{"formula": "clean Pt(111) single-crystal surface", "case": "ordered monolayer of the carboxylic acid C7H6O2 (R-COOH → RCOO* + ½ H2, R = phenyl)", "xc": "optB88-vdW on rev-vdW-DF2 geometries", "remark": "not checked against measurements; a small difference, which magnifies errors", "ΔE_rxn per additional molecule for a coverage change from 3.75 to 4.28 nm⁻² (exothermic if negative) [eV]": -1.4, "ΔE_rxn per additional molecule for a coverage change from 4.28 to 5.00 nm⁻² (exothermic if negative) [eV]": -1.3}
{"formula": "V_O+H complex in a-InGeO with In:Ge = 5:1", "case": "q = +1, H–In = 1.82 Å, nearest O at 2.74 Å from H", "xc": "DFT (r2SCAN)", "remark": "a learned potential made the glass; this method's wavenumbers just missed their lab check", "highest harmonic wavenumber of H [cm^-1]": 1403, "net charge on H by Bader partitioning [e]": -0.44}
{"formula": "AlN(0001) with 3/4 ML of F (1 ML = one per top-layer Al atom)", "case": "C atom (bonded to 3 H, and to Al of the surface) of intact adsorbed InMe3, adsorbate coverage of 1.00 per nm²", "xc": "r²SCAN ΔSCF on r²SCAN+rVV10 geometries", "remark": "not checked against measurements; the slab has an unscreened polarization field; partly dissociated, with a bond stretched by over 18%; at best metastable, as a reacted form is lower; a bond of the surface opens", "ΔBE(C 1s) vs. C bonded to 3 H and In in InMe3(g) [eV]": 0.04, "ΔEIS(C 1s) relative to C bonded to 3 H and In in gaseous InMe3 [eV]": 1.14, "final-state (screening) part of the C 1s shift relative to C bonded to 3 H and In in gaseous InMe3 [eV]": -1.10}
{"formula": "single Nb adatom on bare CoSi2(111), ending in a Si-Co-Si trilayer", "case": "not reacted with the substrate", "xc": "RPBE", "remark": "the same calculation in r2SCAN+rVV10 missed its lab check", "adsorption energy relative to the isolated gas-phase atom (positive = exothermic) [eV]": 6.83}
{"formula": "4H-silicon carbide", "sg": "P63mc, hexagonal", "case": "vanadium on the Si site complexed with a C vacancy, 4H polytype, charge 0, spin 1/2, on the hexagonal site of C and the hexagonal site of Si, about Cs symmetry, nucleus: Si with 4 C at 1.87 to 1.90 Å, 3.13 Å from the atom with the most spin, mean of 4 alike", "xc": "hybrid DFT (HSE06)", "remark": "the isotropic part lacks core polarization", "²⁹Si Fermi contact term [MHz]": -20.7, "anisotropic ²⁹Si hyperfine constant b (A∥ = a + 2b) [MHz]": -0.99}
{"formula": "SiHF2(a) → SiHF(a) + F(a) on Ti5Si3(0001)-Si/Ti", "xc": "r²SCAN+rVV10//rev-vdW-DF2", "remark": "not checked against measurements; run without spin, with rev-vdW-DF2's change with spin added; the program warned about an electronic state", "ΔE_rxn (species adsorbed separately) [eV]": -0.82}
{"formula": "cubic InP (indium(III) phosphide)", "sg": "F-43m, cubic", "case": "Te_P at the P core of the 30° Shockley partial dislocation, Burgers vector 1/6⟨112⟩, line along ⟨110⟩, glide plane (111), core structure: glide set, with its core atoms paired along the line, one defect per 16.7 Å of line", "xc": "HSE06 on r²SCAN geometries", "remark": "not checked against measurements", "thermodynamically stable defect charge state at the core, midgap Fermi level [e]": 1, "most stable charge state in the bulk with the Fermi level at mid-gap [e]": 1}
{"formula": "GaN", "sg": "P63mc", "case": "Mn on Ga's site at the threading edge (a-type) dislocation, Burgers vector 1/3⟨11-20⟩, line along [0001], glide plane (1-100), core structure: 8 ring, one defect per 10.4 Å of line", "xc": "DFT (r2SCAN)", "remark": "not checked against measurements", "charge transition level ε(+1/-1) at the dislocation core, relative to the bulk VBM [eV]": 1.35, "(+2/+1) transition level above the bulk valence band maximum for the defect in bulk material [eV]": 0.42, "(+1/0) transition level above the bulk valence band maximum for the defect in bulk material [eV]": 0.80, "(0/-1) transition level above the bulk valence band maximum for the defect in bulk material [eV]": 1.42}
{"formula": "hydroxyl-terminated monoclinic HfO2(-111) with 2.3 terminal and 2.3 bridged OH per nm²", "case": "band of the Hf-O stretch of O bonded to Hf and Si (one mode per cell) at the reacting site after the step O-H* + SiMe3Cl → O-SiMe3* + HCl, 1.3 nm² surface cell", "xc": "DFT (PBEsol)", "remark": "not checked against measurements; the product may have lower forms; less sure, as it couples to atoms that were held; rough, from few k-points", "in-plane IR intensity per cell (x + y) [km/mol]": 57}
{"formula": "HCOOH* → HCOO* + H* on Mo(321) precovered with 5.4 I/nm²", "case": "supercell area of 1.11 nm²", "xc": "optB88-vdW//rev-vdW-DF2", "remark": "the same calculation in rev-vdW-DF2 missed its lab check on clean surfaces' barriers; the layer rearranges into a higher form than its reference, and a lower one may exist", "activation energy (Ea) relative to the adsorbed reactant state [eV]": 0.28, "reverse activation barrier from the separately adsorbed products [eV]": 1.50}
{"formula": "Al in place of Si at the coincident-lattice interface between the Si-terminated (111) face of NiSi2 and the Ti-terminated (111) face of TiN", "case": "one solute atom per 0.88 nm², with TiN strained -2.8% and -2.8% to fit a 7:12 surface-cell match at 10.9° rotation", "xc": "DFT (PBEsol)", "remark": "not checked against measurements; an idealized interface, with no sites tried inside the TiN", "energy change on moving the solute from a substitutional site in bulk NiSi2 to the most stable segregation site [eV]": 0.18}
{"formula": "romarchite (stannous oxide)", "case": "V_O–H_i pair, charge +1, atom: O with 4 Sn at 2.19 to 2.29 Å, 2.6 Å from the defect", "xc": "HSE06 ΔSCF on r²SCAN geometries", "remark": "such values missed their lab check; the H fills the vacancy", "O 1s core-level shift (CLS) referenced to the ideal bulk crystal [eV]": 0.23}
{"formula": "cubic Al1 Os1", "sg": "Pm-3m, cubic", "case": "vacancy-mediated In diffusion, replacing aluminum, with an aluminum-site vacancy as its partner", "xc": "optB86b-vdW on r²SCAN geometries", "remark": "not checked against measurements; an upper bound; activation energies built on it missed their lab check", "activation energy for migration in three dimensions [eV]": 3.94, "highest saddle-point energy for solute jumps, relative to the most stable solute–vacancy pair [eV]": 3.47}
{"formula": "aqueous conversion of [TaO(C6H5O7)(OH)2]²⁻ (distorted octahedral, singlet, ligand bound by 1 alcohol O and 2 carboxyl O, protonated at carboxyl O) to [Ta(C6H5O7)(OH)4]²⁻ (octahedral, singlet, ligand bound by 1 alcohol O and 1 carboxyl O, protonated at carboxyl O)", "case": "balanced by liquid water; ligand, in any protonation state: citrate", "xc": "PBE0-D3(BJ)/SMD//B3LYP-D4 with no outer waters", "remark": "not checked against measurements", "change in standard Gibbs free energy at 25 °C [kJ mol⁻¹]": 30.2}
{"formula": "CO on the Si-terminated IrSi(011) surface (axes b < a < c) with a precoverage of 15.3 Si per nm²", "case": "supercell area of 1.57 nm²", "xc": "r²SCAN+rVV10//rev-vdW-DF2", "remark": "the same calculation in rev-vdW-DF2 missed its lab check on clean surfaces; the surface itself rearranges; the layer is metastable", "adsorption energy E_ads (negative = bound) [eV]": -1.32, "shift in adsorption energy vs. the clean surface (positive if weaker) [eV]": 0.30}
{"formula": "AlSb (aluminum antimonide)", "case": "Co_Al, defect charge -1, spin moment 3 μB, concentration 1·10²⁰ cm⁻³, neglecting scattering by free electrons and holes", "xc": "PBEsol (partly with r²SCAN force constants) + T-matrix and Boltzmann transport", "remark": "the same calculation in r2SCAN missed its lab check on dopants that give free carriers; the defect's scattering is probably a little low; leaves out scattering by the defect's spin or reorientation", "lattice thermal conductivity at room temperature with a boundary scattering length of 20 nm [W/m-K]": 4.47, "lattice thermal conductivity at room temperature with a boundary scattering length of 100 nm [W/m-K]": 10.2, "lattice thermal conductivity at room temperature with a boundary scattering length of 1000 nm [W/m-K]": 20.6}
{"formula": "α-cristobalite SiO2(101) with 2.4 OSiMe3 and 2.4 OH per nm²", "case": "one impact of a neutral 25 eV Ar atom, incident along the normal, on a line that passes 1.79 Å from H 0.4 Å above the top and 1.19 Å from H 0.1 Å below the top, slab at 0 K, depths below the host's highest atom, negative above it", "xc": "r²SCAN molecular dynamics", "remark": "the total energy wasn't well conserved; one trajectory, not a mean", "kinetic energy of the projectile at t = 368.7 fs [eV]": 1.13}
{"formula": "Si-site As at the coincidence heterointerface of NiSi2(111) (Si termination) with TaN(0001) (WC prototype, Ta termination)", "case": "one solute atom per 0.88 nm², with TaN strained -1% and -1% to fit a 7:12 surface-cell match at 10.9° rotation", "xc": "DFT (r2SCAN)", "remark": "not checked against measurements; an idealized interface, with no sites tried inside the TaN; the host has moments that may be an artifact; the conductor would break within itself first", "fracture-surface segregation energy of a substitutional solute relative to bulk NiSi2, solute on the NiSi2 side (negative if bound) [eV]": -1.22}
{"formula": "zircon-type hafnium orthosilicate", "case": "Al_Si–B_Si pair, charge -1, spin 1/2, about Cs symmetry, nucleus: Hf with 8 O at 2.08 to 2.36 Å, 2.36 Å from the atom with the most spin", "xc": "PBEsol on HSE06 geometries", "remark": "the isotropic part lacks core polarization", "¹⁷⁷Hf isotropic hyperfine parameter a_iso [MHz]": -9.13, "dipolar ¹⁷⁷Hf hyperfine coupling constant T (A∥ = a_iso + 2T) [MHz]": -0.38}
{"formula": "surface-fluorinated monoclinic HfO2(-111) (F coverage: 18.3 atoms/nm²)", "case": "reaction Hf(dmae)2* + F* + Hdmae(g) → Hf(dmae)3* + HF(g) (dmae = 2-dimethylaminoethoxide) at a top Hf atom (originally bonded to 6 F; already out on the surface, 6.3 Å from its lattice site), rebuilt surface structure, A_cell = 1.31 nm²", "xc": "r²SCAN+rVV10", "remark": "not checked against measurements; crowded by its periodic images; includes a rearrangement of the surface; the surface has many rebuilt forms, and lower ones may exist; the surface is metastable, as it has a lower form", "reaction energy for uptake of the ligand [eV]": 0.27}
{"formula": "SiCl2N(CH3)2(a) → N(CH3)2(a) + SiCl2(a) at the Si-terminated Mo5Si3(110) surface", "xc": "RPBE//rev-vdW-DF2", "activation energy (Ea) relative to the adsorbed reactant state [eV]": 0.36}
{"formula": "bare Ta(110)", "case": "C atom (in C2H5Al; bonded to 2 H and Al, and to 2 Ta of the surface) of reacted AlMe2Cl (split into C2H5Al (on Ta), H (on Ta) and Cl (on Ta)), coverage 0.81 per nm²", "xc": "RPBE ΔSCF on r²SCAN+rVV10 geometries", "remark": "not checked against measurements; other products may be lower", "ΔBE(C 1s) vs. C bonded to 3 H and Al in AlMe2Cl(g) (adsorbate-free surface work function added) [eV]": -1.98}
{"formula": "(100)-oriented Si0.5Ge0.5 (2×1 surface reconstruction, termination of 1 Cl/dimer atom)", "case": "one impact of a neutral 50 eV Ar atom, perpendicular impact 0.1 Å from the topmost atom (Cl), trajectory 0.10 Å from Cl at +2.0 Å relative to the top and 0.75 Å from Ge at the top, substrate T = 0 K, depth referenced to the highest host atom, negative values above it", "xc": "r²SCAN molecular dynamics", "remark": "one trajectory, not a mean", "nearest-neighbor distance dNN of the projectile at 46.7 fs [Å]": 3.43, "nearest-neighbor distance dNN of the projectile at 71 fs [Å]": 3.48, "nearest-neighbor distance dNN of the projectile at 94.2 fs [Å]": 3.46, "nearest-neighbor distance dNN of the projectile at 117.7 fs [Å]": 3.59, "nearest-neighbor distance dNN of the projectile at 141 fs [Å]": 3.82}
{"formula": "GaAs (gallium(III) arsenide)", "case": "Ga_As–Li_i pair, charge -1, C3v symmetry, local vibrational mode: the 2nd highest of 3, 2-fold degenerate", "xc": "RPBE at r²SCAN's lattice", "ω_harm (64-site cell, 1 k-point) [cm^-1]": 360}
{"formula": "amorphous InGaZnO4 of low density (4.75 g/cm³)", "case": "O atom (bonded to 2 In and 2 Zn; 3.69 Å from the defect) at an O vacancy with one H 4.3 Å away (charge +1; as H on metal; the missing O was bonded to 2 In and 1 Ga; the metals nearest to the vacant site are Ga at 1.9 Å, In at 2.4 Å, In at 2.9 Å, Zn at 3.3 Å and Zn at 4.0 Å)", "xc": "LAK on r²SCAN geometries", "remark": "such values missed their lab check; a learned potential made the glass", "¹⁷O C_Q [MHz]": -2.39}
{"formula": "HfO2 on Si(001) with an interfacial SiO2 layer", "case": "O atom (bonded to 3 Hf at 2.09 to 2.17 Å; 4.8 Å from the defect's centre; 3.3 Å into the amorphous HfO2 from the SiO2/HfO2 interface nearest the channel's upper face) at an O vacancy (charge 0; 2.7 Å into the amorphous HfO2 from the SiO2/HfO2 interface nearest the channel's upper face) in a stack", "xc": "PBEsol ΔSCF on HSE06 geometries", "remark": "atoms' shifts narrowly missed their lab check; one small model of the interface; a final state kept from drawing electrons into an empty level; includes this model's interface dipole", "EB(O 1s) − mean EB(O 1s, interior of defect-free a-SiO2 on the upper channel face) [eV]": -1.55, "initial-state effect on the O 1s core-level shift relative to the mean O 1s line of pristine amorphous SiO2 on the channel's upper face [eV]": -0.19, "final-state (screening) part of the O 1s shift relative to the mean line inside the amorphous SiO2 on the channel's upper face without the defect [eV]": -1.36}
{"formula": "bare amorphous Al2O3", "case": "one impact of a neutral 15 eV Ar atom, incident along the normal, aimed at a point 0.1 Å from the highest Al atom, on a line that passes 0.10 Å from Al 0.5 Å below the top and 1.69 Å from O at the top, slab at 0 K, at the moment of the greatest force on the projectile", "xc": "RPBE on r²SCAN geometries", "remark": "not checked against measurements; one trajectory, not a mean; a learned potential made the glass", "potential energy change ΔE_pot from the resting slab and far-off projectile [eV]": 9.10}
{"formula": "zinc-blende GaP", "sg": "F-43m", "case": "Se on P's site, with the pure elements as reservoirs", "xc": "rev-vdW-DF2 with HSE06 band edges", "remark": "not checked against measurements", "formation energy (EF = Eg/2) [eV]": 0.25, "favored charge state for the Fermi level at the gap center [e]": 1}
{"formula": "O3 adsorbed on bare IrO2(110)", "case": "coverage 0.83 per nm², intact", "xc": "vdW-DF2", "remark": "the thin slab distorts", "shortest bond from adsorbate O to surface Ir [Å]": 1.97}
{"formula": "zincblende zinc(II) sulfide", "case": "Na_Zn–H_i pair, charge 0, atom: S with 1 H at 1.35 Å and 3 Zn at 2.40 Å, 1.4 Å from the defect", "xc": "DFT (r2SCAN)", "remark": "leaves out electrons in basins with no nucleus", "ground-state partial charge on sulfur from Bader analysis [e]": -0.37, "Bader charge difference Δq of S (defective minus pristine crystal) [e]": 0.57}
{"formula": "the reaction Ni(tmeda)Cl2* → Ni(tmeda)Cl* + Cl* on Al/Ni-terminated NiAl(110) precovered with 3.0 CH3CH(CH2)CH3 per nm²", "case": "1.64 nm² cell, tmeda: tetramethylethylenediamine", "xc": "RPBE//rev-vdW-DF2", "remark": "the barrier may be far too high, as the path may not begin at the reactant's lowest pose; any barrier to entering the layer is left out; may be bound too weakly, as this method favours another spin", "energy of the activated complex relative to the reactant in the gas phase [eV]": 2.50}
{"formula": "a single Sb adatom on bare Si(100), with buckled dimers (p(2×2))", "xc": "HSE06+D3(BJ)//r²SCAN+rVV10", "remark": "not checked against measurements; the adatom is metastable, as it's lower once it enters or rearranges the surface; D3's coefficients switch near this geometry", "adatom adsorption energy, E_ads = E(slab+atom) − E(slab) − E(atom) [eV]": -3.031}